Computed values

Mg2CdSc6In3 (space group C2/m) was studied in HSE06 (remark: doubtful: the cell and its end members may not have kept one structure), where its ΔE_mix vs. P4/mmm MgSc2In and P4/mmm CdSc2In equals 3.259 meV per atom.